Computed values

compound  space group  functional  formation energy [eV/atom]
Co2GeO5  P21/c  r²SCAN+U  -1.43
Au2O6Ru  P-1, no. 2  r²SCAN  -0.40
Heusler Co2FeSn  Fm-3m  r²SCAN  -0.05
Cu2HgRuSe4  P21  r²SCAN+rVV10  -0.25
Ta3V  Pmm2, no. 25  r²SCAN  -0.01
F7KTi2  I4/mmm, no. 139  r²SCAN  -3.52
Ba3P4Sb2  P2_1, no. 4  r²SCAN  -0.90
Mg3O4V  P2/c, no. 13  r²SCAN+U  -2.81
Ba2In2SnN4  C2/m  r²SCAN  -0.40
As5Cr3EuTi  P6_3mc, no. 186  r²SCAN  -0.72
BiW  P3m1, no. 156  r²SCAN+rVV10  0.05
Co7Pd2S8  R3m  r²SCAN  -0.39
Mo2Os5Th3  P-6m2, no. 187  r²SCAN  -0.17
Bi2Te5V  C2/m, no. 12  r²SCAN+rVV10  -0.33
CdNi3Zn4  I-42m, no. 121  r²SCAN+rVV10  0.23
SrLaAlTcO6  P2/m  r²SCAN  -2.98